Simulation summary

1. (11-20)-oriented trigonal CaMg2AsSb surface (P3m1, no. 156), 13.5 Å thin film: DFT-PBEsol ionization potential (IP) 4.29 eV
2. (110)-oriented orthorhombic Ir2Ni5Ga surface (Fmmm, no. 69), 8.3 Å thin film: DFT-HSE06 (remark: doubtful: it includes the strain energy of another functional's geometry) specific surface energy 1.94 J m⁻²
3. hexagonal SnZnSe2 (P6_3mc, no. 186), neutral Se vacancy (next to 3 Sn), 32-atom cell, μ_i = μ_i(pure element): rVV10 defect formation energy 1.66 eV
4. (11-20)-oriented trigonal HfZrCTe surface (P-3m1, no. 164), 8.7 Å thin film: rev-vdW-DF2 (remark: doubtful: it includes the strain energy of another functional's geometry) specific surface energy 1.82 J m⁻²
5. ScAg2In4 (P4/mmm), Ga substituting for In, 1 in 16: PET-MAD-S 1.6 (machine-learned potential) substitution energy E_sub 0.11 eV
6. rhombohedral Ba2Sr2Ca3 (R-3m, no. 166), neutral Sr-on-Ca antisite (next to 2 Ba and 6 Sr), 28-atom cell, μ_i = μ_i(pure element): PET-MAD-S 1.6 (machine-learned potential) defect formation energy -0.03 eV
7. (001)-oriented wolframite-type MgWO4 surface, 9.9 Å thin film: LAK (remark: doubtful: it includes the strain energy of another functional's geometry) specific surface energy 1.31 J m⁻²
8. triclinic Zn8AuP15 (P1, no. 1): DFT-r2SCAN lattice parameter a 7.270 Å, b 7.756 Å, unit cell dimension c 8.715 Å
9. Rh2BiPS2 (P21): DFT-r2SCAN ΔE_f -0.57 eV per atom
10. tetragonal BaCaCuBiO5 (P4mm, no. 99), La at the Ca position, 1/4 substitution: DFT-HSE06 (remark: doubtful: the cells may be in different spin or electronic states, so their differences needn't come from the stated change) density of states N(E) averaged over approximately E_F ± 0.4 eV 0.049 states/eV per atom, degree of spin polarisation around E_F 63.10 %
11. Pt3Cu (R-3m): DFT-HSE06 (remark: doubtful: it includes the strain energy of another functional's geometry) ΔE_f -0.11 eV per atom
12. InGa3AlSb5 (Cm): DFT-HSE06 shortest interatomic distance 2.658 Å